Calculated properties

With r²SCAN+rVV10 with spin–orbit coupling, we obtain for tungsten adatom on free-standing monolayer hexagonal BN (remark: such values missed their lab check) a transition level ε(1+/0) measured from the VBM of 1.20 eV, a defect level ε(+1/0) with respect to the vacuum level of -4.84 eV, an acceptor ionization energy (0/1-) of 4.53 eV and a defect level ε(0/-1) with respect to the vacuum level of -1.51 eV.
With r²SCAN with HSE06 band edges + a polaron self-interaction correction, we obtain for chlorine at an interstitial site (Clᵢ) in tetragonal GeO₂ (remark: a lower state may be missing; a charge may not be stable; the host's gap may be too narrow) a transition level ε(1+/0) measured from the VBM of 3.00 eV and a donor ionization energy (1+/0) of 0.76 eV.
With HSE06 + a hydrogenic model with r²SCAN's band mass, we obtain for a selenium-on-arsenic substitution (Se_As) in B3 AlAs (remark: this method missed its lab check) a transition level ε(1+/0) measured from the VBM of 2.05 eV and a donor ionization energy (1+/0) of 0.04 eV.
Calculations on interstitial nitrogen (Nᵢ) in beta-Si₃N₄ (global-minimum configuration found for each charge state) with DFT-r2SCAN (remark: not checked against measurements) yield an acceptor ionization energy (0/1-) of 1.51 eV, a pressure coefficient of ε(0/-1) − EV of -25 meV/GPa and a pressure coefficient of the energy separation from the (0/-1) level up to the CBM of 40 meV/GPa.
With DFT-HSE06, we obtain for a phosphorus-on-oxygen substitution (P_O) in quartz (SiO₂) (P3₂21) (total magnetization (μB): 1 for q = +2, 2 for q = +1, metastable minimum for q = +2) (remark: it has rearranged away from the named sites; the spin is unsure) a transition level ε(2+/1+) measured from the VBM of 1.60 eV and a transition level ε(2+/1+) measured down from the CBM of 6.23 eV.
Calculations on Cd on W's site in free-standing monolayer 2H-WSe2 with dielectric-dependent range-separated hybrid r²SCAN (remark: such values missed their lab check) yield a transition level ε(1-/2-) measured from the VBM of 2.42 eV, a transition level ε(1-/2-) measured down from the CBM of 0.15 eV and a defect level ε(-1/-2) with respect to the vacuum level of -3.34 eV.
Calculations on ruthenium at an interstitial site (Ruᵢ) in monoclinic HfO₂ (P2₁/c) with r²SCAN with HSE06 band edges (remark: a lower state may be missing; less sure for a partly filled d or f shell; a charge may not be stable; an unsure finite-size correction; the carriers may be the host's own; the host's gap may be too narrow) yield a transition level ε(5+/4+) measured from the VBM of 0.01 eV and a transition level ε(5+/4+) measured down from the CBM of 5.67 eV.
With DD-r²SCAN, we obtain for a hydrogen–hydrogen defect pair (Hᵢ–Hᵢ) in θ-Al₂O₃ (global-minimum configuration found for each charge state) (remark: the pair may not be bound; not checked against measurements) a transition level ε(2+/0) measured from the VBM of 4.61 eV, a pressure coefficient of ε(+2/0) − EV of 2 meV/GPa and a pressure coefficient of the energy separation from the (+2/0) level up to the CBM of 43 meV/GPa.
With DFT-HSE06, we obtain for N on O's site in Si2N2O (Cmc21) (in its lowest form at each charge) (remark: not checked against measurements) a transition level ε(1+/0) measured from the VBM of 0.28 eV, a pressure coefficient of ε(+1/0) − EV of 4 meV/GPa and a pressure coefficient of the energy separation from the (+1/0) level up to the CBM of 54 meV/GPa.
With r²SCAN with HSE06 band edges, we obtain for a bismuth-on-magnesium substitution (Bi_Mg) in periclase (MgO) (remark: spin-orbit coupling matters here, and is left out; the host's gap may be too narrow) a transition level ε(1+/0) measured from the VBM of 6.01 eV, a donor ionization energy (1+/0) of 0.53 eV, an acceptor ionization energy (0/1-) of 6.33 eV and a transition level ε(0/1-) measured down from the CBM of 0.20 eV.
With DFT-HSE06, we obtain for iridium at an interstitial site (Irᵢ) in wurtzite GaN (P6₃mc) (total magnetization (μB): 1 for q = 0, 0 for q = -1) an acceptor ionization energy (0/1-) of 2.59 eV and a transition level ε(0/1-) measured down from the CBM of 0.62 eV.
With DFT-HSE06, we obtain for iron at an interstitial site (Feᵢ) in baddeleyite (ZrO₂) (remark: a lower state may be missing; less sure for a partly filled d or f shell; the host's gap may be too narrow; this method missed its lab check) a transition level ε(4+/3+) measured from the VBM of 0.38 eV, a transition level ε(4+/3+) measured down from the CBM of 4.88 eV, a transition level ε(3+/2+) measured from the VBM of 1.97 eV, a transition level ε(3+/2+) measured down from the CBM of 3.30 eV, a transition level ε(2+/1+) measured from the VBM of 3.50 eV and a transition level ε(2+/1+) measured down from the CBM of 1.76 eV.
With rev-vdW-DF2, we obtain for a vacancy of Hf in free-standing monolayer 1T-HfS2 (remark: one charge is never the lowest in HSE06 (negative U); such values missed their lab check) a transition level ε(1+/0) measured from the VBM of -0.27 eV, a donor ionization energy (1+/0) of 1.49 eV, a defect level ε(+1/0) with respect to the vacuum level of -6.79 eV, an acceptor ionization energy (0/1-) of 1.14 eV, a transition level ε(0/1-) measured down from the CBM of 0.08 eV and a defect level ε(0/-1) with respect to the vacuum level of -5.38 eV.
Calculations on OH at the Se site of a free-standing CdI2-type (1T) ZrSe₂ monolayer with rev-vdW-DF2 (remark: a shallow level, mostly set by the cell's size; depends on the cell's size; one charge is never the lowest in HSE06 (negative U); such values missed their lab check) yield a transition level ε(1+/0) measured from the VBM of 0.32 eV, a donor ionization energy (1+/0) of 0.14 eV and a defect level ε(+1/0) with respect to the vacuum level of -5.44 eV.
Calculations on interstitial Ti in cubic Y2O3 (Ia-3) with G₀W₀@r²SCAN + r²SCAN relaxation energies (remark: a lower state may be missing; less sure for a partly filled d or f shell; an unsure finite-size correction; the host's gap may be too narrow; not converged with the cell's size; not checked against measurements) yield a transition level ε(4+/3+) measured from the VBM of 2.75 eV.
Calculations on Cl on Te's site in rhombohedral Sb2Te3 (R-3m) (on the 3a site with 6 Sb neighbours at a mean 3.17 Å) with r²SCAN+rVV10 with HSE06 band edges + a hydrogenic model with r²SCAN's band mass (remark: an unsure finite-size correction; spin-orbit coupling matters here, and is left out; this method missed its lab check) yield a transition level ε(1+/0) measured from the VBM of 0.43 eV and a donor ionization energy (1+/0) of 0.00 eV.